Calculated properties

Task: estimate the r²SCAN result for orthorhombic NaH2PO4·2H2O (space group #19).
Answer: electrons per atom (filled shells, H 1s) 0.4, band centre from the valence band top (filled shells, H 1s) -6.25 eV, electrons per atom (filled shells, P 3p) 1.1, band centre from the valence band top (filled shells, P 3p) -4.93 eV, electrons per atom (filled shells, O 2p) 5.0 and band centre from the valence band top (filled shells, O 2p) -2.63 eV

Task: estimate the r2SCAN+rVV10 result for C11H11ClN2O3 (space group P-1).
Answer: electrons per atom (filled shells, C 2p) 2.6, band centre from the valence band top (filled shells, C 2p) -5.33 eV, electrons per atom (filled shells, H 1s) 0.7, band centre from the valence band top (filled shells, H 1s) -5.52 eV, electrons per atom (filled shells, O 2p) 4.1 and band centre from the valence band top (filled shells, O 2p) -5.02 eV

Task: estimate the r²SCAN result for rhombohedral InNbO3 (space group #148).
Answer: electrons per atom (filled shells, In 5s) 1.6, band centre from the valence band top (filled shells, In 5s) -3.00 eV, electrons per atom (filled shells, In 5p) 0.7, band centre from the valence band top (filled shells, In 5p) -3.92 eV, electrons per atom (filled shells, Nb 4d) 2.5 and band centre from the valence band top (filled shells, Nb 4d) -6.24 eV

Task: estimate the r2SCAN+U result for tetragonal Ca2Mn2Si3O12 (space group #142).
Answer: electrons per atom (filled shells, Mn 3d) 4.7, band centre from the valence band top (filled shells, Mn 3d) -4.26 eV, electrons per atom (filled shells, Si 3p) 0.9, band centre from the valence band top (filled shells, Si 3p) -4.47 eV, electrons per atom (filled shells, O 2p) 5.1 and band centre from the valence band top (filled shells, O 2p) -2.89 eV

Q: What does r²SCAN give for Na2YPaS4 (space group P2/m)?
A: The electrons per atom (filled shells, Y 4d) is 1.8, the electrons per atom (filled shells, Pa 6d) is 2.5, the electrons per atom (filled shells, Pa 5f) is 1.9, the band centre from the Fermi level (filled shells, Pa 5f) is -1.09 eV, the electrons per atom (filled shells, S 3p) is 4.8 and the band centre from the Fermi level (filled shells, S 3p) is -4.19 eV.

Task: estimate the r²SCAN result for orthorhombic CuSn (space group #62).
Answer: electrons per atom (filled shells, Cu 3d) 9.7, band centre from the Fermi level (filled shells, Cu 3d) -3.47 eV, electrons per atom (filled shells, Sn 5s) 1.6, band centre from the Fermi level (filled shells, Sn 5s) -7.10 eV, electrons per atom (filled shells, Sn 5p) 2.7 and band centre from the Fermi level (filled shells, Sn 5p) -3.51 eV

Q: What does r²SCAN give for V6RhGe (space group Pm-3)?
A: The electrons per atom (filled shells, V 3d) is 4.0, the band centre from the Fermi level (filled shells, V 3d) is -1.80 eV, the electrons per atom (filled shells, Rh 4d) is 8.1, the band centre from the Fermi level (filled shells, Rh 4d) is -3.82 eV, the electrons per atom (filled shells, Ge 4s) is 1.4 and the band centre from the Fermi level (filled shells, Ge 4s) is -9.94 eV.

Task: estimate the r2SCAN+rVV10 result for hexagonal Ba2CuAgP2 (space group #187).
Answer: electrons per atom (filled shells, Ba 5p) 6.0, band centre from the Fermi level (filled shells, Ba 5p) -13.85 eV, electrons per atom (filled shells, Cu 3d) 9.8, band centre from the Fermi level (filled shells, Cu 3d) -3.17 eV, electrons per atom (filled shells, Ag 4d) 9.8 and band centre from the Fermi level (filled shells, Ag 4d) -5.49 eV

Task: estimate the r²SCAN result for VNi6Zn5 (space group Cmmm).
Answer: electrons per atom (filled shells, V 3d) 4.0, band centre from the Fermi level (filled shells, V 3d) -2.47 eV, electrons per atom (filled shells, Ni 3d) 9.0, band centre from the Fermi level (filled shells, Ni 3d) -2.05 eV, electrons per atom (filled shells, Zn 3d) 10 and band centre from the Fermi level (filled shells, Zn 3d) -7.45 eV

Q: What does r2SCAN+rVV10 give for rhombohedral K3Na3CdCl8 (space group #166)?
A: The electrons per atom (filled shells, K 3p) is 6.0, the band centre from the valence band top (filled shells, K 3p) is -11.11 eV, the electrons per atom (filled shells, Cd 4d) is 10, the band centre from the valence band top (filled shells, Cd 4d) is -6.11 eV, the electrons per atom (filled shells, Cl 3p) is 5.8 and the band centre from the valence band top (filled shells, Cl 3p) is -0.89 eV.

Q: What does r²SCAN give for VCrMnGa (space group F-43m)?
A: The electrons per atom (filled shells, V 3d) is 3.9, the band centre from the Fermi level (filled shells, V 3d) is -2.22 eV, the electrons per atom (filled shells, Cr 3d) is 5.2, the band centre from the Fermi level (filled shells, Cr 3d) is -2.22 eV, the electrons per atom (filled shells, Mn 3d) is 5.8 and the band centre from the Fermi level (filled shells, Mn 3d) is -2.66 eV.

Q: What does r²SCAN give for Ho3Cu4Ge4 (space group Immm)?
A: The electrons per atom (filled shells, Ho 5d) is 2.3, the band centre from the Fermi level (filled shells, Ho 5d) is -2.84 eV, the electrons per atom (filled shells, Cu 3d) is 9.7, the band centre from the Fermi level (filled shells, Cu 3d) is -3.36 eV, the electrons per atom (filled shells, Ge 4s) is 1.4 and the band centre from the Fermi level (filled shells, Ge 4s) is -9.05 eV.

Q: What does r2SCAN+rVV10 give for monoclinic C4H6O4Zn (space group #14)?
A: The electrons per atom (filled shells, O 2p) is 4.8 and the band centre from the valence band top (filled shells, O 2p) is -2.98 eV.

Q: What does r²SCAN give for cubic MgZrRuSn (space group #216)?
A: The electrons per atom (filled shells, Sn 5p) is 3.3 and the band centre from the valence band top (filled shells, Sn 5p) is -3.34 eV.

Task: estimate the r²SCAN result for tetragonal Mg2Rh5GaB2 (space group #127).
Answer: electrons per atom (filled shells, B 2p) 2.4 and band centre from the Fermi level (filled shells, B 2p) -4.64 eV

Task: estimate the r²SCAN result for tetragonal ordered RuGa0.5Al0.5 (space group #123).
Answer: electrons per atom (filled shells, Al 3p) 1.9 and band centre from the Fermi level (filled shells, Al 3p) -3.85 eV

Q: What does r2SCAN+U give for KNaMoF6 (space group P-31c)?
A: The electrons per atom (filled shells, K 3p) is 6.0, the band centre from the valence band top (filled shells, K 3p) is -11.54 eV, the electrons per atom (filled shells, Mo 4d) is 3.4, the band centre from the valence band top (filled shells, Mo 4d) is -3.85 eV, the electrons per atom (filled shells, F 2p) is 5.6 and the band centre from the valence band top (filled shells, F 2p) is -4.09 eV.

Task: estimate the r2SCAN+rVV10 result for C8H8CuN2O6 (space group P21/c).
Answer: electrons per atom (filled shells, C 2p) 2.3, band centre from the valence band top (filled shells, C 2p) -5.61 eV, electrons per atom (filled shells, O 2p) 4.7 and band centre from the valence band top (filled shells, O 2p) -4.15 eV

Q: What does r²SCAN give for rhombohedral NbV2W2 (space group #166)?
A: The electrons per atom (filled shells, Nb 4d) is 4.4, the band centre from the Fermi level (filled shells, Nb 4d) is -2.24 eV, the electrons per atom (filled shells, V 3d) is 3.9, the band centre from the Fermi level (filled shells, V 3d) is -1.40 eV, the electrons per atom (filled shells, W 5d) is 5.1 and the band centre from the Fermi level (filled shells, W 5d) is -2.15 eV.

Q: What does r²SCAN give for rhombohedral Cs2Li2PuO6 (space group #166)?
A: The electrons per atom (filled shells, Cs 5p) is 5.9, the band centre from the valence band top (filled shells, Cs 5p) is -6.60 eV, the electrons per atom (filled shells, Pu 6d) is 1.7, the band centre from the valence band top (filled shells, Pu 6d) is -2.98 eV, the electrons per atom (filled shells, Pu 5f) is 4.7 and the band centre from the valence band top (filled shells, Pu 5f) is -2.15 eV.

Task: estimate the r²SCAN result for cubic ZrCo2Zn (space group #225).
Answer: electrons per atom (filled shells, Zr 4d) 3.5, band centre from the Fermi level (filled shells, Zr 4d) -2.19 eV, electrons per atom (filled shells, Co 3d) 7.9, band centre from the Fermi level (filled shells, Co 3d) -1.74 eV, electrons per atom (filled shells, Zn 3d) 9.9 and band centre from the Fermi level (filled shells, Zn 3d) -6.87 eV

Task: estimate the r²SCAN result for orthorhombic NbRhGe (space group #62).
Answer: electrons per atom (filled shells, Nb 4d) 4.2, band centre from the Fermi level (filled shells, Nb 4d) -2.52 eV, electrons per atom (filled shells, Rh 4d) 8.3, band centre from the Fermi level (filled shells, Rh 4d) -3.12 eV, electrons per atom (filled shells, Ge 4s) 1.3 and band centre from the Fermi level (filled shells, Ge 4s) -9.89 eV

Task: estimate the r²SCAN result for YNiZn2 (space group Cmcm).
Answer: electrons per atom (filled shells, Y 4d) 2.4, band centre from the Fermi level (filled shells, Y 4d) -2.24 eV, electrons per atom (filled shells, Ni 3d) 9.0, band centre from the Fermi level (filled shells, Ni 3d) -1.82 eV, electrons per atom (filled shells, Zn 3d) 10 and band centre from the Fermi level (filled shells, Zn 3d) -7.36 eV

Task: estimate the r²SCAN result for tetragonal ZrTaMn2 (space group #123).
Answer: electrons per atom (filled shells, Zr 4d) 3.2, band centre from the Fermi level (filled shells, Zr 4d) -2.01 eV, electrons per atom (filled shells, Ta 5d) 4.0, band centre from the Fermi level (filled shells, Ta 5d) -2.44 eV, electrons per atom (filled shells, Mn 3d) 6.0 and band centre from the Fermi level (filled shells, Mn 3d) -1.44 eV

Task: estimate the r²SCAN result for tetragonal SrMnRhGe2 (space group #119).
Answer: electrons per atom (filled shells, Mn 3d) 5.6, band centre from the Fermi level (filled shells, Mn 3d) -2.99 eV, electrons per atom (filled shells, Rh 4d) 8.5, band centre from the Fermi level (filled shells, Rh 4d) -2.70 eV, electrons per atom (filled shells, Ge 4s) 1.5 and band centre from the Fermi level (filled shells, Ge 4s) -8.92 eV

Task: estimate the r²SCAN result for tetragonal CaLaYAg (space group #99).
Answer: electrons per atom (filled shells, La 5d) 2.5, band centre from the Fermi level (filled shells, La 5d) -0.86 eV, electrons per atom (filled shells, La 4f) 0.1, band centre from the Fermi level (filled shells, La 4f) -0.61 eV, electrons per atom (filled shells, Y 4d) 2.1 and band centre from the Fermi level (filled shells, Y 4d) -1.23 eV

Task: estimate the r²SCAN result for cubic AgAlCr4Se8 (space group #216).
Answer: electrons per atom (filled shells, Ag 4d) 9.8, band centre from the valence band top (filled shells, Ag 4d) -3.59 eV, electrons per atom (filled shells, Al 3p) 1.6, electrons per atom (filled shells, Cr 3d) 4.7, band centre from the valence band top (filled shells, Cr 3d) -2.06 eV and electrons per atom (filled shells, Se 4p) 4.7

Task: estimate the r²SCAN result for tetragonal Ag9Al2Sn (space group #123).
Answer: electrons per atom (filled shells, Sn 5p) 3.2 and band centre from the Fermi level (filled shells, Sn 5p) -3.35 eV

Task: estimate the r²SCAN result for tetragonal FeNi12Ga3 (space group #123).
Answer: electrons per atom (filled shells, Ga 4p) 2.5 and band centre from the Fermi level (filled shells, Ga 4p) -4.37 eV

Task: estimate the r²SCAN result for tetragonal MgZr2Ir5B2 (space group #127).
Answer: electrons per atom (filled shells, Zr 4d) 2.9, band centre from the Fermi level (filled shells, Zr 4d) -3.63 eV, electrons per atom (filled shells, Ir 5d) 8.0, band centre from the Fermi level (filled shells, Ir 5d) -3.86 eV, electrons per atom (filled shells, B 2p) 2.6 and band centre from the Fermi level (filled shells, B 2p) -5.60 eV

Task: estimate the r2SCAN+rVV10 result for tetragonal BaSnSb (space group #129).
Answer: electrons per atom (filled shells, Sb 5s) 1.7, band centre from the Fermi level (filled shells, Sb 5s) -8.57 eV, electrons per atom (filled shells, Sb 5p) 4.3 and band centre from the Fermi level (filled shells, Sb 5p) -1.58 eV

Task: estimate the r²SCAN result for cubic Sr7Cu44As23 (space group #225).
Answer: electrons per atom (filled shells, Cu 3d) 9.8, band centre from the Fermi level (filled shells, Cu 3d) -3.12 eV, electrons per atom (filled shells, As 4s) 1.7, band centre from the Fermi level (filled shells, As 4s) -11.60 eV, electrons per atom (filled shells, As 4p) 4.3 and band centre from the Fermi level (filled shells, As 4p) -3.88 eV